## trigonal Zn2EuSb2 [No. 164], Cu_{Zn}, 1 in every 12, with -2% equibiaxial strain parallel to (0001) in the ordered crystal's frame
PBEsol results
lattice constant a: 4.388 Å
lattice constant c: 7.374 Å
mean distance from the doped site to its 4 nearest neighbours: 2.635 Å
change in volume per atom: -0.253 %

## L12 AlFe3
r2SCAN results
density of states within about 0.4 eV of the Fermi level: 0.457 states/eV per atom
spin polarisation near the Fermi level: -44.83 %
largest spin moment on one atom: 2.536 μB
measured: AlFe3 (D03, Fm-3m): ordered moment = 2.14 μB (for Fe, the other Fe site, not Fe1)

## HfTi3CrC5 [R3m]
PBEsol+DMFT results
largest lasting moment of a d shell in the paramagnet: 0.737 μB
largest instantaneous moment of a d shell: 2.039 μB

## TaRhCu2 [I-4m2], neutral Cu vacancy (site 1 of 2), 36-atom cell
r2SCAN results
mean outward shift of the defect site's first shell of neighbours: -0.033 Å
largest shift of a host atom: 0.107 Å

## RhCo3 [P63/mmc]
HSE06 results
remark: doubtful: it includes the strain energy of another functional's geometry
formation energy: -0.01 eV per atom

## tetragonal Al3Cu2Ni [No. 123], (101) surface, 11.2 Å thick film
r²SCAN+rVV10 results
work function: 4.34 eV

## monoclinic AgAsO2 [No. 5]
r2SCAN results
formation energy: -0.92 eV per atom

## monoclinic ordered GaTe0.625Se0.125S0.25 [No. 6]
N12 results
remark: doubtful: it includes the strain energy of another functional's geometry
energy of mixing from Ga8Te5Se3 and Ga8Te5S3 in the Pm structure: 1.277 meV/atom

## tetragonal Sn2Pb3SeTe4 [No. 139]
LDA results
remark: without LO-TO splitting
highest zone-center phonon: 118 cm⁻¹

## LaTaN2O [Pbcm], neutral La vacancy, 40-atom cell, from the pure elements
SevenNet-0 (machine-learned potential) results
formation energy: 6.89 eV

## trigonal Zn2MgF6 [No. 162], (10-10) surface, 8.8 Å thick film
HSE06 results
computed smallest direct gap: 6.968 eV

## orthorhombic InRh2Y2 [No. 71], (010) surface, 5.8 Å thick film
HSE06 results
density of states within about 0.2 eV of the Fermi level: 0.560 states/eV per atom

## rhombohedral AgRuSr2O6 [No. 146]
r2SCAN results
largest spin moment on one atom: 1.194 μB

## orthorhombic Ga2AgPt [No. 26]
PBEsol results
remark: doubtful
density of states within about 0.4 eV of the Fermi level: 0.256 states/eV per atom

## Rb2Ga2Se3S [P1]
PBEsol results
transverse speed of sound in a polycrystal: 1.357 km/s
elastic Debye temperature: 144.4 K

## triclinic ZnAgPS3O [No. 1]
PBEsol results
electron effective mass: 0.29 electron masses